Simulation summary

Crystal & Symmetry & System & Method & Remark & Full width at half maximum of the emission band at 0 K for hole capture at charge -3 [eV] \\
\hline
4H-silicon carbide & P6$_{3}$mc, #186 & Ti–vacancy defect pair (Ti$_{\mathrm{Si}}$–V$_{\mathrm{Si}}$), on the hexagonal site of Si and the quasi-cubic site of Si, net spin 2 μB at charge -2 and 1 μB at charge -3 & HSE06 & such values missed their lab check & 0.36 \\